Calculated properties

| crystal | space group | theory | remark | energy of mixing from Tl3SbS4 and In3SbS4 in the I-43m structure [meV/atom] |
|---|---|---|---|---|
| Tl2InSbS4 | I-42m | PET-MAD-S 1.6 (machine-learned potential) | doubtful: the cell and its end members may not have kept one structure | -1.788 |